With MACE-MPA-0 (machine-learned potential), we obtain for Zr$_6$OsNi (space group I4/mmm) (remark: without LO-TO splitting) a highest Γ-point phonon frequency of 172 1/cm. Calculations on YFeO3 (space group Imma) with MACE-MPA-0 (machine-learned potential) (remark: without LO-TO splitting) yield a highest Γ-point phonon frequency of 604 1/cm. Calculations on CaYIr$_2$Ga (space group Imm2) with MACE-MPA-0 (machine-learned potential) (remark: without LO-TO splitting) yield a highest Γ-point phonon frequency of 205 1/cm. With MEAM (force field), we obtain for Co$_4$Fe$_3$Ni (space group P$\bar{4}$m2) (remark: without LO-TO splitting) a highest Γ-point phonon frequency of 289 1/cm. Calculations on Al$_5$N$_2$P$_2$Sb (space group I$\bar{4}$m2) with PET-OMat-S (machine-learned potential) (remark: without LO-TO splitting) yield a highest Γ-point phonon frequency of 542 1/cm. With PET-OMat-S (machine-learned potential), we obtain for HgCd$_2$SSe$_2$ (space group Imm2) (remark: without LO-TO splitting) a highest Γ-point phonon frequency of 231 1/cm. Calculations on CoNiCu$_3$Al$_5$ (space group P4mm) with MACE-MPA-0 (machine-learned potential) (remark: without LO-TO splitting) yield a highest Γ-point phonon frequency of 345 1/cm. With DFT-PBEsol, we obtain for Si$_2$CO$_6$ (space group C2) ((001)-plane biaxial strain: +1%) (remark: without LO-TO splitting) a highest Γ-point phonon frequency of 1162 1/cm. With hybrid DFT (HSE06), we obtain for Zr$_2$OsSi$_2$ (space group C2/m) (remark: without LO-TO splitting) a highest Γ-point phonon frequency of 459 1/cm. With DFT-PBEsol, we obtain for rhombohedral AlF$_3$ (remark: without LO-TO splitting) a highest Γ-point phonon frequency of 695 1/cm. With PET-MAD-S 1.6 (machine-learned potential), we obtain for Pb$_2$HgS$_2$Te (space group Cm) (remark: without LO-TO splitting) a highest Γ-point phonon frequency of 268 1/cm. With PET-OMat-S (machine-learned potential), we obtain for CaMoN$_2$ (space group Pmmn) (remark: without LO-TO splitting) a highest Γ-point phonon frequency of 887 1/cm. With PET-OMat-S (machine-learned potential), we obtain for NbWGe (space group P4/nmm) (remark: without LO-TO splitting) a highest Γ-point phonon frequency of 243 1/cm. Calculations on C$_6$H$_2$F$_4$O$_2$ (space group P2$_1$/c) ((010)-plane biaxial strain: +2%) with rVV10 (remark: without LO-TO splitting) yield a highest Γ-point phonon frequency of 3300 1/cm. With DFT-PBEsol, we obtain for K$_2$MgI$_4$ (space group Cmmm) (remark: without LO-TO splitting) a highest Γ-point phonon frequency of 216 1/cm. With MACE-MPA-0 (machine-learned potential), we obtain for Ta8Ru3Zn (space group P4/mmm) (remark: without LO-TO splitting) a highest Γ-point phonon frequency of 181 1/cm. Calculations on Hf2TaVGe2 (space group Immm) with DFT-PBEsol (remark: without LO-TO splitting) yield a highest Γ-point phonon frequency of 312 1/cm. With r2SCAN+D3(BJ), we obtain for C$_6$H$_2$Cl$_2$O$_4$ (space group P2$_1$/c) (remark: without LO-TO splitting) a highest Γ-point phonon frequency of 3291 1/cm. Calculations on Al$_2$B$_5$N$_4$As$_3$ (space group Imm2) with PET-OMAD-S (machine-learned potential) (remark: without LO-TO splitting) yield a highest Γ-point phonon frequency of 1045 1/cm. Calculations on Rb$_2$Sn$_2$O$_3$ (space group R$\bar{3}$m) (applied [1$\bar{1}$00]–[0001] shear of +2.4%) with DFT-PBEsol (remark: without LO-TO splitting) yield a highest Γ-point phonon frequency of 674 1/cm. Calculations on Ti$_3$MoRu$_2$ (space group P$\bar{3}$m1) with MACE-MPA-0 (machine-learned potential) (remark: without LO-TO splitting) yield a highest Γ-point phonon frequency of 251 1/cm. With DFT-PBEsol, we obtain for Ir$_3$Ge (space group Pm$\bar{3}$m) (remark: without LO-TO splitting) a highest Γ-point phonon frequency of 195 1/cm. With SevenNet-0 (machine-learned potential), we obtain for Ag$_2$CuSn (space group Fm$\bar{3}$m) (remark: without LO-TO splitting) a highest Γ-point phonon frequency of 129 1/cm. Calculations on H$_8$NC$_3$Cl (space group P2$_1$/c) (under uniaxial strain of -1.2% in the [010] direction) with DFT-PBEsol (remark: without LO-TO splitting) yield a highest Γ-point phonon frequency of 3002 1/cm.